Calculated properties

With r²SCAN, we obtain for a Cl atom occupying a N lattice site in V3Ga2N (vanadium gallium nitride) in P4_132 (1 in 4) (remark: doubtful) a substitution energy of 3.2 eV.

With HSE06+D3, we obtain for Hf2SSe3 in P2/m a mean electron mass of 0.47 m_e.

With OFR2, we obtain for a Bi atom occupying a Sb lattice site in Ca2Pd6Sb3 (calcium palladium antimonide) in P31m (1 in 9) a density of states within about 0.4 eV of the Fermi level of 0.396 states/eV per atom.

With PBEsol, we obtain for a (11-20) slab of AgCuF6 (silver copper fluoride) in R-3 (13.1 Å film) a mean distance to the nearest neighbour of 1.862 Å, a distance between the film's outermost nuclei of 13.07 Å and a shortest distance between two atoms of 1.728 Å.

With r²SCAN, we obtain for Sn6Si3Ge in Imm2 a density of 4.988 g/cm³, a mean distance to the nearest neighbour of 2.605 Å, a lattice constant a of 4.302 Å, a lattice constant b of 4.347 Å, a lattice constant c of 30.94 Å and a mean distance from Si to its 4 nearest neighbours of 2.556 Å.

Calculations on a neutral Al-on-Y antisite defect (next to 1 Al and 7 Zn) in intermetallic Y6Zn5Al in Cmmm (36-atom cell) with r2SCAN+SOC yield a density of states within about 0.4 eV of the Fermi level of 0.671 states/eV per atom.

Calculations on GaAlBAs3 in Imm2 with HISS yield a mean electron mass of 0.35 m_e.

Calculations on a Zn atom occupying a Sn lattice site in intermetallic TiCoSn in Pnma (1 in 8) with r²SCAN yield a lattice constant a of 8.256 Å, a lattice constant b of 4.080 Å, a lattice constant c of 5.913 Å, a mean distance from the doped site to its 10 nearest neighbours of 2.720 Å and a change in volume per atom of -1.403 %.

Calculations on the (100) surface of Sc2Zn2Al in P4/mbm (10.1 Å film) with PBEsol (remark: doubtful) yield a density of states within about 0.2 eV of the Fermi level of 0.854 states/eV per atom.

With r2SCAN+D3(BJ), we obtain for Hf2Sn2S7Se in Pm a computed widest gap near the Fermi level of 0.378 eV and a computed gap between filled and empty levels of 0.378 eV.

With r²SCAN, we obtain for a Hg atom occupying an Au lattice site in La2Ni4AuSb3 (lanthanum nickel gold antimonide) in P-4m2 (1 in 4) a density of states within about 0.4 eV of the Fermi level of 0.544 states/eV per atom.

With r2SCAN+D3(BJ)-ATM, we obtain for a neutral Br vacancy (site 1 of 2) in Cs2NbSBr5 in I4mm (36-atom cell, from the pure elements) a defect formation energy of 1.7 eV.